First-principles data

When tetragonal ordered LiIn0.5Ga0.5S2 [I-4] is calculated with PBEsol+D3, the hole conductivity effective mass (directional harmonic mean) is 0.635 m_e.
When the (010) surface plane of orthorhombic As1 Se1 Y1 [Pnma] (9.6 Å film) is calculated with GGA-PBEsol, the work function is 4.68 eV.
When monoclinic Al6 B2 C1 In3 [C2/m] is calculated with GGA-PBEsol (remark: doubtful: the cell and its end members may not have kept one structure), the E_mix (ref. InAl2C and InAl2B, both R-3m) is 19.73 meV per atom.
When the (110) surface plane of cubic Br6 Fr2 Nb1 [Fm-3m] (15.2 Å film) is calculated with HSE, the work function is 4.39 eV.
When the (10-10) surface of YAgSn [P63mc] (4.0 Å film) is calculated with HSE, the calculated band gap Eg is 0.00 eV.
When Co at the Fe position (Co_Fe) in orthorhombic Cs1 F4 Fe1 [Pbcm] (25% Co) is calculated with GGA-PBEsol (remark: not the ground state), the unit-cell edge length a is 6.406 Å, the cell length b is 7.802 Å, the lattice constant c is 7.873 Å, the average bond length at the dopant site (6 nearest neighbors) is 1.948 Å and the change in average atomic volume is -0.840 %.
When the (110) surface plane of thortveitite-type Sc2Ge2O7 (10.3 Å film) is calculated with r²SCAN, the surface energy σ is 0.97 J/m2.
When Ti at the Nb position (Ti_Nb) in a sheet of As1 Nb1 Se5 (1 in 4) is calculated with GGA-PBEsol (remark: doubtful), the work function is 4.76 eV.
We ran HSE on a two-dimensional crystal of orthorhombic Pb5 Se6 Sn1 [Amm2] (1 layer) (remark: doubtful) and found that its conduction band minimum below the vacuum level is 2.86 eV.
We ran HISS on Zr at the La position (Zr_La) in tetragonal Al6 Ir1 La1 [P4/mmm] (1 in 4) and found that its density of electronic states g(E) within roughly 0.4 eV on either side of the Fermi level is 0.251 states/eV per atom.
When the (0001) surface of Mg3Hf3Zr [P63/m] (12.3 Å film) is calculated with N12 (remark: doubtful: it includes the strain energy of another functional's geometry), the surface energy σ is 1.49 J/m2.
We ran optB88-vdW on the (001) surface plane of cubic Se2 Ti1 [Fd-3m] (10.0 Å film) (remark: doubtful: it includes the strain energy of another functional's geometry) and found that its surface energy σ is 0.53 J/m2.